Relaxed structures from a DFT study of Zn on Hf's site near the interface of amorphous HfO2 on amorphous In3GaZn2O8

They can include metastable forms and reference structures, such as a clean host or a free molecule. Learned potentials proposed many of the starting structures, and made any amorphous part.

A periodic cell (Ga10Hf39In30O160Zn21, charge -2), relaxed in r2SCAN:
260
Lattice="11 0 0 0 11 0 0 0 26.6804" pbc="T T T"
O 7.924 1.444 0.112
In 1.715 9.239 0.275
O 4.322 5.732 0.358
O 4.805 0.191 0.645
Ga 0.862 4.115 0.736
O 3.477 8.29 0.745
O 10.498 5.396 0.941
In 9.719 1.925 1.015
Zn 4.939 2.036 1.129
O 0.444 7.751 1.116
O 7.051 5.266 1.375
Zn 6.911 7.33 1.405
O 7.296 9.746 1.416
O 8.847 7.377 1.642
In 9.463 9.476 1.731
Zn 7.168 0.617 1.831
In 1.907 0.934 1.909
O 0.604 2.631 1.911
In 5.015 9.537 1.903
O 0.644 10.236 1.874
O 1.94 5.076 1.994
In 3.649 6.572 2.118
Zn 5.908 4.199 2.441
In 8.889 5.268 2.36
Ga 0.721 6.462 2.424
O 9.182 0.461 2.47
O 3.492 2.205 2.476
O 6.344 2.345 2.543
O 9.146 3.221 2.844
O 5.403 7.616 2.789
O 3.102 10.404 2.912
Zn 2.998 3.856 3.312
O 2.093 7.345 3.341
O 4.58 5.061 3.482
O 5.77 10.766 3.535
O 10.5 5.932 3.695
In 1.5 9.271 3.661
Zn 4.205 0.841 3.813
Zn 7.681 2.362 3.941
O 10.222 9.117 3.856
In 10.979 3.411 4.016
O 7.868 5.646 4.245
O 0.634 1.322 4.29
In 9.914 0.143 4.475
In 9.21 7.415 4.633
In 5.753 6.607 4.676
O 1.833 3.98 4.817
O 8.004 0.706 4.987
O 7.264 8.111 4.956
In 6.612 9.988 5.269
O 3.454 1.354 5.478
O 7.037 3.104 5.681
O 9.786 3.701 5.684
O 3.82 6.931 5.699
O 1.816 9.335 5.742
Ga 8.075 4.656 5.85
In 1.502 1.151 6.222
In 2.589 5.296 6.227
O 4.72 9.726 6.333
O 6.287 5.511 6.368
O 10.618 0.04 6.517
O 9.895 7.916 6.541
Ga 3.32 8.501 6.504
Zn 5.475 3.605 6.845
Ga 4.23 0.431 6.876
In 7.605 1.439 6.964
Zn 0.286 9.181 6.955
O 7.404 10.366 7.204
O 5.534 1.59 7.413
O 3.802 4.238 7.498
O 8.764 5.311 7.484
O 0.999 5.535 7.498
In 10.556 3.987 7.68
O 2.715 0.316 7.901
O 0.824 2.255 7.927
Ga 9.125 7.054 7.927
O 9.052 2.326 8.104
Zn 6.365 6.056 8.174
O 2.818 8.105 8.249
In 10.293 0.58 8.556
O 6.312 4.08 8.814
O 7.522 7.56 8.757
O 0.475 9.759 8.854
Zn 1.456 6.74 8.973
In 6.995 9.673 9.082
Zn 2.121 1.93 9.339
O 10.387 7.022 9.284
Zn 5.388 1.307 9.406
In 4.295 4.463 9.543
In 2.624 9.8 9.505
O 4.942 10.379 9.606
O 7.253 1.201 9.721
O 9.027 10.023 9.73
In 7.995 3.352 9.76
O 10.031 4.235 9.81
O 5.259 6.433 9.826
O 3.965 2.445 9.888
O 2.637 5.646 10.233
Ga 10.491 8.795 10.245
O 10.411 1.191 10.521
O 2.299 0.447 10.736
O 1.322 8.014 10.697
Ga 9.788 5.902 10.778
In 6.999 7.062 10.998
In 3.75 7.19 11.114
O 1.636 2.954 11.186
O 7.991 5.253 11.174
O 6.627 9.091 11.165
In 8.508 0.551 11.251
O 9.151 7.655 11.338
In 10.59 3.021 11.6
O 3.529 9.15 11.608
Ga 5.134 10.127 11.572
Zn 0.75 0.377 11.842
O 8.48 2.682 11.777
In 3.548 1.916 11.928
O 4.045 4.069 12.096
In 2.018 4.782 12.102
O 10.796 9.683 12.07
O 5.42 0.887 12.24
O 10.859 5.236 12.178
O 5.39 6.757 12.545
In 1.345 8.345 12.777
Zn 8.04 4.207 12.911
O 8.062 10.684 13.048
In 9.13 8.787 13.108
O 10.815 1.492 13.157
O 2.583 6.583 13.17
Ga 4.971 5.097 13.27
O 2.607 0.987 13.566
O 5.212 9.848 13.68
O 6.385 4.089 13.802
O 10.713 7.498 13.872
O 1.221 3.913 13.952
Zn 5.871 8.039 13.991
O 7.723 7.679 14.066
Hf 6.355 0.423 14.232
Zn 3.382 10.366 14.34
O 9.201 4.572 14.411
Hf 10.972 5.58 14.38
Zn 9.787 0.697 14.691
Hf 1.186 2.018 14.698
O 2.252 8.766 14.652
O 4.305 5.293 15.004
O 5.193 1.925 15.104
Hf 3.13 6.996 15.349
O 8.079 0.443 15.399
O 0.489 10.923 15.38
Zn 8.288 6.704 15.576
O 10.437 2.409 15.66
O 4.898 7.97 15.674
Hf 5.809 3.895 15.785
O 1.486 5.9 15.817
O 2.461 2.364 16.233
O 10.002 5.945 16.25
O 5.858 10.763 16.183
O 3.121 10.714 16.287
O 7.478 2.808 16.374
Hf 9.265 3.846 16.442
O 6.931 5.46 16.38
Hf 1.373 9.728 16.694
Hf 4.345 1.196 16.875
O 7.653 7.949 17.036
Hf 5.819 8.931 17.206
Hf 7.8 0.921 17.33
O 4.643 3.4 17.349
O 2.485 7.826 17.251
O 10.804 8.286 17.377
O 0.158 4.111 17.584
Hf 0.661 6.411 17.659
O 9.486 10.691 17.66
Hf 2.049 3.319 17.922
O 9.26 2.102 18.203
O 8.634 4.658 18.206
O 5.965 1.279 18.334
Hf 9.051 8.809 18.345
Hf 7.087 6.027 18.351
O 5.322 7.397 18.436
O 4.505 9.906 18.515
O 7.232 10.025 18.513
O 1.301 10.672 18.473
O 3.379 1.871 18.692
O 2.2 5.192 18.706
O 0.92 2.141 19.119
Hf 10.507 0.571 19.222
O 5.969 4.827 19.319
Hf 10.058 3.689 19.441
Hf 3.636 8.16 19.432
Hf 5.266 3.005 19.48
O 10.703 5.883 19.492
O 8.361 7.191 19.475
O 1.533 7.735 19.758
O 10.035 9.485 19.991
Hf 5.903 10.691 20.039
Hf 2.505 0.709 20.143
O 6.856 2.485 20.539
O 9.828 1.94 20.646
O 3.655 6.543 20.642
O 4.54 1.036 20.741
O 8.715 4.509 20.729
Hf 1.55 5.781 20.654
O 2.729 9.743 20.761
O 5.074 9.021 20.904
O 0.623 0.196 21.015
O 0.488 3.994 21.038
O 4.287 3.679 21.143
Hf 9.317 6.35 21.154
Hf 0.714 9.087 21.223
O 7.347 10.63 21.352
O 2.305 1.909 21.772
O 0.137 6.984 21.871
Hf 0.248 2.138 22.13
Hf 7.555 3.461 22.074
O 8.049 7.614 22.053
Hf 4.423 5.483 22.238
O 6.439 5.177 22.398
O 2.281 5.65 22.541
Hf 3.929 9.149 22.637
Hf 4.191 2.13 22.684
Hf 8.22 9.526 22.673
O 1.989 8.579 22.832
O 10.247 9.371 22.818
O 4.302 0.032 23.147
O 9.172 2.646 23.124
O 8.918 5.421 23.064
O 6.261 2.276 23.264
O 4.773 7.357 23.254
O 4.064 4.034 23.627
O 0.607 0.679 23.734
O 0.588 3.281 23.816
Hf 7.284 6.59 23.811
Hf 1.37 6.885 23.848
O 8.685 0.013 24.136
O 7.237 8.623 24.181
Hf 9.813 4.194 24.471
O 3.272 1.818 24.59
Hf 10.479 10.265 24.731
Hf 7.531 1.579 24.803
O 10.936 5.942 24.902
O 3.778 9.203 24.87
O 5.745 5.786 24.983
O 6.195 0.144 25.149
O 8.002 3.601 25.148
O 2.795 6.275 25.071
O 0.618 8.513 25.23
Hf 4.186 0.117 25.333
Hf 1.205 1.894 25.266
O 8.394 6.33 25.513
Hf 3.88 4.328 25.603
Hf 4.494 7.377 25.606
Zn 7.23 9.565 26.021
O 10.786 0.637 26.192
O 10.631 3.195 26.168
Zn 6.833 4.655 26.239
O 9.333 9.143 26.221
O 2.219 3.48 26.33
O 2.305 0.287 26.447
O 5.329 3.19 26.353
Hf 10.036 7.145 26.362
O 5.984 8.144 26.634

A periodic cell (Ga10Hf39In30O160Zn21, charge -1, net moment 1 μB), relaxed in r2SCAN:
260
Lattice="11 0 0 0 11 0 0 0 26.6804" pbc="T T T"
O 7.879 1.427 0.15
O 5.958 8.257 0.05
In 1.691 9.257 0.269
O 4.339 5.758 0.358
O 4.838 0.212 0.649
Ga 0.85 4.11 0.74
O 3.431 8.274 0.735
O 10.502 5.416 0.936
In 9.703 1.893 1.018
Zn 4.923 2.066 1.115
O 0.357 7.82 1.156
O 7.042 5.243 1.386
Zn 6.869 7.269 1.433
O 7.334 9.775 1.352
O 8.796 7.373 1.642
In 9.555 9.419 1.724
Zn 7.112 0.613 1.864
In 1.914 0.954 1.933
O 0.591 2.63 1.918
In 4.925 9.515 1.866
O 0.666 10.266 1.9
O 1.926 5.085 1.991
In 3.632 6.555 2.123
In 8.889 5.259 2.362
Ga 0.702 6.478 2.416
O 9.124 0.389 2.452
O 3.498 2.22 2.474
Zn 5.911 4.19 2.477
O 6.323 2.331 2.576
O 9.139 3.198 2.831
O 5.378 7.623 2.787
O 3.133 10.41 2.919
Zn 2.99 3.86 3.33
O 2.079 7.361 3.317
O 5.836 10.756 3.426
O 4.574 5.061 3.487
O 10.492 5.929 3.687
In 1.515 9.285 3.678
Zn 4.264 0.855 3.785
O 10.233 9.106 3.856
Zn 7.69 2.391 3.967
In 10.977 3.398 4.02
O 7.858 5.633 4.239
O 0.63 1.297 4.271
In 9.902 0.125 4.481
In 9.209 7.404 4.639
In 5.744 6.614 4.684
O 1.826 3.975 4.826
O 7.264 8.119 4.899
O 7.994 0.712 4.98
In 6.626 9.992 5.245
O 3.473 1.341 5.439
O 7.036 3.107 5.696
O 9.779 3.695 5.673
O 3.808 6.935 5.68
O 1.817 9.347 5.745
Ga 8.07 4.662 5.859
In 1.514 1.131 6.209
In 2.59 5.294 6.24
O 4.722 9.736 6.258
O 6.292 5.528 6.371
O 10.617 0.036 6.508
O 9.886 7.921 6.539
Ga 3.326 8.507 6.496
Ga 4.241 0.432 6.856
Zn 5.479 3.608 6.864
In 7.604 1.433 6.982
Zn 0.284 9.177 6.96
O 7.394 10.358 7.188
O 5.533 1.589 7.408
O 3.808 4.248 7.508
O 8.777 5.312 7.479
O 0.995 5.542 7.496
In 10.562 3.984 7.677
O 2.727 0.305 7.875
O 0.837 2.249 7.909
Ga 9.13 7.053 7.933
O 9.063 2.329 8.098
Zn 6.359 6.062 8.184
O 2.829 8.11 8.236
In 10.306 0.583 8.555
O 6.317 4.083 8.811
O 7.526 7.56 8.754
O 0.483 9.762 8.848
Zn 1.462 6.742 8.978
In 7.004 9.671 9.079
Zn 2.123 1.938 9.336
O 10.395 7.027 9.284
Zn 5.388 1.302 9.406
In 2.632 9.799 9.502
In 4.3 4.465 9.56
O 4.946 10.373 9.595
O 7.259 1.198 9.697
O 9.035 10.025 9.719
In 8.003 3.36 9.756
O 10.038 4.238 9.805
O 5.264 6.435 9.833
O 3.969 2.444 9.882
O 2.64 5.653 10.235
Ga 10.498 8.8 10.246
O 10.416 1.194 10.518
O 2.301 0.452 10.723
O 1.332 8.023 10.693
Ga 9.794 5.906 10.779
In 7.006 7.066 11.005
In 3.755 7.193 11.123
In 8.508 0.553 11.241
O 1.642 2.958 11.183
O 7.998 5.256 11.171
O 6.635 9.096 11.162
O 9.157 7.659 11.337
In 10.594 3.023 11.596
O 3.534 9.156 11.608
Ga 5.14 10.128 11.568
Zn 0.757 0.381 11.839
O 8.481 2.683 11.768
In 3.551 1.917 11.924
O 4.052 4.074 12.086
In 2.022 4.785 12.104
O 10.802 9.687 12.069
O 5.425 0.889 12.231
O 10.862 5.237 12.178
O 5.398 6.761 12.549
In 1.349 8.348 12.778
Zn 8.046 4.207 12.907
O 8.067 10.692 13.041
In 9.135 8.793 13.108
O 10.82 1.498 13.155
O 2.59 6.588 13.172
Ga 4.978 5.098 13.267
O 2.609 0.988 13.562
O 5.215 9.852 13.682
O 6.391 4.087 13.799
O 10.717 7.5 13.871
O 1.228 3.92 13.954
Zn 5.876 8.043 13.994
O 7.728 7.688 14.07
Hf 6.362 0.423 14.227
Zn 3.384 10.367 14.339
O 9.201 4.579 14.412
Hf 10.974 5.583 14.381
Zn 9.789 0.705 14.685
Hf 1.19 2.023 14.695
O 2.251 8.767 14.662
O 4.31 5.293 15.002
O 5.195 1.924 15.101
O 8.085 0.436 15.398
Hf 3.136 6.995 15.351
O 0.492 10.931 15.383
Zn 8.289 6.703 15.574
O 10.439 2.416 15.659
O 4.902 7.972 15.676
Hf 5.813 3.893 15.78
O 1.489 5.906 15.824
O 2.465 2.366 16.234
O 5.866 10.767 16.188
O 10.004 5.945 16.255
O 3.124 10.715 16.291
O 7.481 2.802 16.374
Hf 9.262 3.849 16.439
O 6.939 5.454 16.384
Hf 1.374 9.733 16.689
Hf 4.348 1.198 16.87
O 7.653 7.944 17.042
Hf 5.823 8.931 17.207
Hf 7.799 0.915 17.326
O 2.498 7.826 17.269
O 4.656 3.4 17.353
O 10.809 8.285 17.38
O 0.154 4.109 17.59
Hf 0.66 6.411 17.658
O 9.489 10.686 17.662
Hf 2.041 3.315 17.921
O 9.259 2.092 18.214
O 8.632 4.65 18.214
O 5.964 1.278 18.337
Hf 9.052 8.805 18.343
Hf 7.085 6.022 18.354
O 5.321 7.394 18.437
O 4.505 9.904 18.522
O 7.234 10.023 18.518
O 1.302 10.672 18.479
O 3.378 1.875 18.694
O 2.197 5.186 18.714
O 0.915 2.14 19.129
Hf 10.502 0.566 19.225
O 5.974 4.824 19.341
Hf 10.056 3.681 19.44
Hf 3.627 8.157 19.411
Hf 5.261 3.002 19.472
O 10.702 5.876 19.502
O 8.364 7.184 19.479
O 1.522 7.729 19.763
O 10.034 9.48 19.996
Hf 5.904 10.695 20.037
Hf 2.504 0.702 20.136
O 6.845 2.464 20.543
O 3.648 6.547 20.64
O 4.533 1.034 20.746
O 9.824 1.937 20.661
O 8.716 4.502 20.738
Hf 1.548 5.775 20.652
O 2.729 9.735 20.761
O 5.08 9.026 20.912
O 0.625 0.193 21.02
O 4.283 3.675 21.148
O 0.485 3.99 21.05
Hf 9.323 6.343 21.146
Hf 0.714 9.084 21.216
O 7.353 10.633 21.353
O 2.304 1.905 21.775
O 0.138 6.98 21.885
Hf 0.258 2.133 22.123
Hf 7.551 3.445 22.061
O 8.053 7.608 22.059
Hf 4.421 5.482 22.22
O 6.436 5.165 22.412
O 2.285 5.644 22.548
Hf 3.932 9.151 22.626
Hf 4.184 2.132 22.681
Hf 8.21 9.523 22.668
O 1.986 8.585 22.843
O 10.236 9.369 22.817
O 8.921 5.407 23.074
O 4.304 0.035 23.154
O 9.136 2.625 23.158
O 6.261 2.278 23.286
O 4.76 7.351 23.258
O 4.074 4.046 23.637
O 0.608 0.671 23.744
O 0.575 3.267 23.824
Hf 7.289 6.577 23.791
Hf 1.369 6.886 23.832
O 7.202 8.613 24.178
O 8.671 10.996 24.151
Hf 9.811 4.179 24.475
O 3.263 1.822 24.591
Hf 10.478 10.259 24.715
Hf 7.533 1.588 24.797
O 10.944 5.931 24.903
O 3.792 9.212 24.88
O 5.767 5.829 25.013
O 6.203 0.14 25.147
O 2.812 6.31 25.078
O 8.022 3.585 25.212
O 0.603 8.504 25.241
Hf 4.193 0.127 25.328
Hf 1.203 1.887 25.274
O 8.387 6.338 25.511
Hf 3.864 4.348 25.602
Hf 4.499 7.39 25.603
Zn 7.259 9.559 25.959
O 10.783 0.615 26.205
O 10.628 3.179 26.183
Zn 6.82 4.649 26.245
O 9.31 9.132 26.206
O 5.316 3.209 26.345
O 2.213 3.491 26.329
Hf 10.025 7.13 26.34
O 2.318 0.294 26.466

A periodic cell (Ga10Hf39In30O160Zn21), relaxed in r2SCAN:
260
Lattice="11 0 0 0 11 0 0 0 26.6804" pbc="T T T"
O 7.865 1.375 0.086
O 4.349 5.781 0.324
In 1.699 9.32 0.286
O 6.09 8.567 0.558
O 4.869 0.221 0.667
Ga 0.779 4.113 0.739
O 3.442 8.27 0.687
O 7.179 9.583 0.84
O 10.434 5.47 0.895
In 9.646 1.834 1.018
Zn 4.795 2.093 1.103
O 0.307 7.827 1.18
O 7.004 5.303 1.44
Zn 6.958 0.506 1.68
In 9.64 9.328 1.727
O 0.486 2.683 1.95
Zn 6.798 7.256 1.85
O 0.685 10.265 1.908
O 1.884 5.084 1.965
In 4.666 9.555 1.998
In 3.599 6.506 2.101
In 1.74 1.014 2.293
O 8.662 7.491 2.282
O 8.996 0.231 2.362
In 8.861 5.212 2.373
Ga 0.669 6.461 2.432
O 3.408 2.235 2.484
Zn 5.915 4.161 2.529
O 6.169 2.283 2.612
O 9.041 3.131 2.811
O 5.196 7.65 2.942
O 3.059 10.461 3.067
O 2.059 7.354 3.279
Zn 2.949 3.876 3.372
O 5.842 10.688 3.378
O 4.532 5.043 3.48
O 10.499 5.787 3.681
Zn 4.383 0.967 3.776
In 1.488 9.239 3.773
Zn 7.595 2.316 3.938
O 10.299 9.114 3.91
In 10.898 3.47 4.037
O 0.593 1.282 4.223
O 7.804 5.559 4.246
In 9.841 0.109 4.45
In 9.094 7.404 4.527
In 5.623 6.571 4.779
O 1.782 3.918 4.862
O 7.942 0.663 4.958
O 7.152 8.046 4.986
In 6.573 9.947 5.253
O 3.461 1.329 5.413
O 6.984 3.051 5.683
O 9.72 3.635 5.695
O 3.712 6.882 5.74
O 1.79 9.298 5.819
Ga 8.011 4.612 5.863
In 1.493 1.146 6.202
In 2.533 5.226 6.306
O 4.677 9.701 6.266
O 6.221 5.446 6.4
O 10.595 0.056 6.469
O 9.819 7.878 6.456
Ga 3.294 8.469 6.566
Ga 4.205 0.405 6.842
Zn 5.434 3.55 6.893
Zn 0.18 9.159 6.925
In 7.582 1.404 6.976
O 7.372 10.333 7.18
O 5.506 1.544 7.405
O 3.753 4.171 7.548
O 8.716 5.283 7.478
O 0.933 5.529 7.522
In 10.509 3.965 7.69
O 2.692 0.307 7.861
O 0.812 2.248 7.9
Ga 9.098 7.036 7.886
O 9.031 2.303 8.104
Zn 6.375 6.014 8.202
O 2.85 8.079 8.314
In 10.292 0.573 8.544
O 7.507 7.547 8.741
O 6.29 4.042 8.823
O 0.447 9.743 8.81
Zn 1.424 6.737 8.996
In 6.978 9.655 9.074
Zn 2.106 1.948 9.328
O 10.352 7.024 9.255
Zn 5.363 1.276 9.404
In 2.59 9.805 9.498
In 4.289 4.447 9.589
O 4.909 10.352 9.597
O 7.233 1.176 9.699
O 9.014 10.019 9.71
In 7.976 3.335 9.77
O 10.012 4.226 9.805
O 5.265 6.406 9.835
O 3.954 2.423 9.885
O 2.629 5.66 10.236
Ga 10.468 8.79 10.232
O 10.401 1.192 10.508
O 2.274 0.452 10.716
O 1.286 8.024 10.684
Ga 9.778 5.903 10.765
In 7.001 7.062 11.003
In 3.758 7.209 11.079
In 8.496 0.541 11.23
O 1.635 2.966 11.177
O 7.988 5.25 11.167
O 6.608 9.087 11.153
O 9.147 7.657 11.332
In 10.587 3.024 11.584
O 3.498 9.15 11.63
Ga 5.115 10.122 11.566
Zn 0.735 0.382 11.831
O 8.473 2.671 11.777
In 3.541 1.914 11.918
O 4.053 4.077 12.071
In 2.019 4.795 12.098
O 10.789 9.693 12.067
O 5.414 0.884 12.226
O 10.855 5.24 12.168
O 5.382 6.771 12.537
In 1.359 8.367 12.767
Zn 8.063 4.214 12.904
O 8.055 10.685 13.032
In 9.138 8.793 13.104
O 10.83 1.513 13.153
Ga 4.982 5.103 13.248
O 2.573 6.594 13.186
O 2.618 0.995 13.565
O 5.216 9.853 13.674
O 6.404 4.109 13.788
O 10.727 7.517 13.869
O 1.241 3.936 13.953
Zn 5.88 8.045 13.977
O 7.73 7.688 14.062
Hf 6.375 0.422 14.205
Zn 3.394 10.372 14.332
O 9.213 4.607 14.411
Hf 10.994 5.604 14.367
Zn 9.804 0.724 14.676
Hf 1.205 2.04 14.685
O 2.253 8.78 14.673
O 4.328 5.3 14.991
O 5.227 1.94 15.092
Hf 3.16 7.001 15.331
O 8.104 0.444 15.387
O 0.512 10.958 15.381
Zn 8.309 6.707 15.557
O 10.455 2.431 15.662
O 4.923 7.978 15.673
Hf 5.841 3.909 15.764
O 1.514 5.925 15.821
O 2.497 2.381 16.217
O 5.884 10.77 16.169
O 10.031 5.963 16.252
O 3.148 10.728 16.289
O 7.513 2.819 16.371
Hf 9.287 3.872 16.428
O 6.966 5.463 16.388
Hf 1.394 9.753 16.666
Hf 4.379 1.208 16.846
O 7.692 7.956 17.034
Hf 5.864 8.943 17.186
Hf 7.838 0.932 17.311
O 2.547 7.838 17.286
O 4.691 3.426 17.351
O 10.844 8.301 17.366
O 0.183 4.122 17.584
Hf 0.684 6.429 17.637
O 9.537 10.701 17.654
Hf 2.071 3.324 17.899
O 9.288 2.095 18.236
O 8.664 4.658 18.215
O 5.994 1.292 18.311
Hf 9.087 8.823 18.326
Hf 7.116 6.033 18.352
O 5.36 7.41 18.426
O 4.554 9.92 18.518
O 7.279 10.044 18.5
O 1.337 10.68 18.478
O 3.411 1.89 18.675
O 2.239 5.195 18.693
O 0.946 2.152 19.119
Hf 10.538 0.579 19.224
Hf 3.638 8.174 19.335
Hf 5.293 3.013 19.442
Hf 10.097 3.686 19.426
O 6.017 4.846 19.377
O 10.744 5.886 19.492
O 8.408 7.196 19.469
O 1.54 7.739 19.735
O 10.066 9.492 19.998
Hf 5.964 10.731 20.021
Hf 2.558 0.704 20.107
O 6.889 2.457 20.5
Hf 1.603 5.78 20.606
O 3.686 6.59 20.599
O 4.579 1.058 20.732
O 9.875 1.957 20.692
O 8.765 4.519 20.73
O 2.79 9.732 20.716
O 5.172 9.082 20.934
O 0.688 0.202 21.011
O 0.535 4.01 21.037
O 4.33 3.689 21.134
Hf 9.388 6.354 21.115
Hf 0.772 9.101 21.174
O 7.444 10.687 21.325
O 2.352 1.941 21.74
O 0.205 6.997 21.878
Hf 7.572 3.462 22.006
O 8.13 7.63 22.045
Hf 0.353 2.153 22.096
Hf 4.491 5.518 22.152
O 6.501 5.2 22.426
O 2.359 5.628 22.499
Hf 4.004 9.183 22.598
Hf 8.278 9.542 22.612
Hf 4.215 2.184 22.674
O 2.054 8.619 22.812
O 10.295 9.391 22.804
O 4.229 0.096 23.145
O 9.003 5.423 23.057
O 6.269 2.344 23.243
O 9.045 2.612 23.235
O 4.764 7.339 23.239
O 4.164 4.127 23.632
O 0.664 0.68 23.737
Hf 1.45 6.897 23.724
O 0.551 3.25 23.821
Hf 7.385 6.601 23.775
O 7.213 8.639 24.137
O 8.703 10.957 24.201
Hf 9.813 4.192 24.481
O 3.321 1.951 24.627
Hf 7.576 1.702 24.734
Hf 10.572 10.257 24.691
O 0.087 5.889 24.834
O 3.975 9.228 24.86
O 6.199 0.277 25.043
O 2.904 6.338 25.021
O 5.922 6.008 25.101
O 0.716 8.474 25.203
Hf 4.218 0.176 25.306
Hf 1.218 1.878 25.303
O 8.008 3.669 25.269
O 8.545 6.396 25.467
Hf 3.818 4.316 25.579
Hf 4.498 7.384 25.564
Zn 7.513 9.843 25.633
O 10.795 0.613 26.201
O 10.599 3.168 26.191
Hf 10.221 7.117 26.193
O 9.468 9.092 26.218
O 2.332 0.246 26.323
O 2.16 3.527 26.33
Zn 6.775 4.689 26.305
O 5.296 3.267 26.385
